Computed values

| Compound | Symmetry | Method | Cell volume per atom [Å³/atom] |
|---|---|---|---|
| Mo<sub>3</sub>Mn<sub>3</sub>N (molybdenum manganese nitride) | Fd-3m | DFT (r2SCAN) | 12.8 |